Calculated properties

Task: estimate the PBEsol+DMFT result for CsPdO₆Br (P312).
Answer: theoretical band gap 2.56 eV